Calculated properties

## hexagonal La2O3 [P-3m1], -0.5% uniaxial strain along [11-20]
HSE06@PBE results
calculated Eg (direct): 5.824 eV
experiment: La2O3 (C-form, Ia-3): optical gap 5.6 eV (film, onset of strong absorption, UV absorption edge)

## zincblende AsGa [F-43m]
GW (G0W0 from PBEsol) results
calculated Eg (direct): 1.163 eV
experiment: band gap 1.42 eV (300 K, bulk)